DFT results

[rVV10] W₃MoS₁₂ (P4, no. 75) (remark: doubtful: the cell and its end members may not have kept one structure): mixing enthalpy with respect to P4/ncc WS₃ and P4/ncc MoS₃ = 0.068 meV/atom
[r2SCAN+D3(BJ)] AlPd₆Ta (P4/mmm, no. 123): E_form = -0.6 eV/atom
[r2SCAN+D3(BJ)] delafossite AgAlO2 (R-3m) (remark: doubtful: it includes the strain energy of another functional's geometry): E_form = -2.3 eV/atom
[SevenNet-0 (machine-learned potential)] AlYF₆ (Fm3̄m, no. 225): wavenumber of the lowest-lying optical phonon at the Brillouin zone centre (negative if imaginary) = 32.26 cm^-1
[rVV10+SOC] VTe2 (P-3m1): mean density of states in a window of roughly ±0.2 eV centred on E_F = 0.878 states/eV per atom, maximum local spin moment = 1.326 Bohr magnetons, maximum absolute local orbital moment = 0.033 Bohr magnetons
[r2SCAN+rVV10] Ti₃Zr₂HfN₆ (C2/m, no. 12): E_form = -2.0 eV/atom
[DD-r2SCANH] Zn2GeSe4 (I-42m): calculated E_g = 2.8 eV
[WC] Cu₃Ru₂Mo₃ (P4̄m2, no. 115): mean density of states in a window of roughly ±0.2 eV centred on E_F = 0.841 states/eV per atom
[SevenNet-0 (machine-learned potential)] YSc3C2Se2 (P3m1): shear modulus (VRH average) = 61.83 GPa, Young's modulus E in the Hill approximation = 156.4 GPa, single-crystal elastic constant C11 = 178.1 GPa, single-crystal elastic constant C12 = 63.90 GPa, single-crystal elastic constant C13 = 72.55 GPa, single-crystal elastic constant C33 = 234.0 GPa
[MACE-MPA-0 (machine-learned potential)] In₂Al₂PAsSb₂ (Cm, no. 8): bulk elastic modulus = 52 GPa
[PBEsol] Ga₂V₂Y (I4/mmm, no. 139): volume per atom = 17 Å³ per atom
[HSEsol] pseudocubic Si₃P₄ (P4̄3m, no. 215): calculated E_g = 1.0 eV
[PBEsol] Ir₂CaAs₂ (I4/mmm, no. 139): wavenumber of the lowest-lying optical phonon at the Brillouin zone centre (negative if imaginary) = 93.57 cm^-1
[PET-OMAD-S (machine-learned potential)] Rh₂TiHfBa₂As₄ (C222, no. 21): E_form = -1.0 eV/atom
[r2SCAN] Y2Co4AlGa3 (Amm2): volume per atom = 16 Å³ per atom
[r2SCAN] Cu3AsS4 (I-42m), +2% uniaxial strain along [100]: mean density of states in a window of roughly ±0.2 eV centred on E_F = 0.081 states/eV per atom, strain energy per atom = 1.400 meV/atom, axial stress under uniaxial loading (tensile positive) = 1.222 GPa
[r2SCAN] Sb₂CrO₂Te₃ (I4/mmm, no. 139): mean density of states in a window of roughly ±0.2 eV centred on E_F = 0.494 states/eV per atom, spin polarization near the Fermi level = 17.92 %, maximum local spin moment = 3.423 Bohr magnetons
[EAM (force field)] Au₅Ta (P4/mmm, no. 123) (remark: doubtful: it relaxed to a cell whose proportions differ from the given one's by over 8%): volume per atom = 17 Å³ per atom
[HSE06] ZnAu₂Cu (P4/mmm, no. 123) (remark: without LO-TO splitting): highest-frequency Γ mode without LO–TO splitting = 170 cm^-1
[PBEsol] Cu₅As (Cmmm, no. 65): crystal density = 8.984 g cm⁻³, average nearest-neighbor distance = 2.536 Å, cell length a = 3.634 Å, b-axis lattice constant = 11.00 Å, c-axis length = 3.632 Å, average distance from the Cu site to its first coordination shell = 2.703 Å
[mBEEF] W₂RuN₃ (Cm, no. 8): mean density of states in a window of roughly ±0.2 eV centred on E_F = 0.289 states/eV per atom
[HSE06] BaPd4O8 (R-3m) (remark: doubtful: a missing or small moment may come from starting with too little spin, or none): mean density of states in a window of roughly ±0.4 eV centred on E_F = 0.665 states/eV per atom
[PBEsol] NbPtCuAl (F-43m) (remark: without LO-TO splitting): highest-frequency Γ mode without LO–TO splitting = 258 cm^-1
[PBEsol] TiRuAl (Cmcm): bulk elastic modulus = 173 GPa
[rVV10] 1T-NbTe2 (P-3m1): wavenumber of the lowest-lying optical phonon at the Brillouin zone centre (negative if imaginary) = 103.2 cm^-1
[r2SCAN] AgCu₅ (F4̄3m, no. 216): calculated E_g = 0.0 eV
[AM05] InNi₂Nb (Fm3̄m, no. 225) (remark: doubtful: it includes the strain energy of another functional's geometry): E_form = -0.2 eV/atom
[PBEsol] Al₃NiPtZnZr₃ (P6̄, no. 174) (remark: doubtful: the average over energy may be far from the value at the Fermi level itself, and can even change the other way): mean density of states in a window of roughly ±0.2 eV centred on E_F = 0.422 states/eV per atom
[optPBE-vdW] AgMoFr₂Br₆ (Fm3̄m, no. 225): bulk elastic modulus = 26 GPa
[r2SCAN] In2AlGaS4 (C2): calculated E_g = 0.9 eV
[revM11] HfCaNa₂Te₄ (P2/m, no. 10), at p = 4 GPa: calculated E_g = 5.0 eV
[r2SCAN] Pd₃W (I4/mmm, no. 139), under uniaxial strain of +1% in the [110] direction: wavenumber of the lowest-lying optical phonon at the Brillouin zone centre (negative if imaginary) = 112.6 cm^-1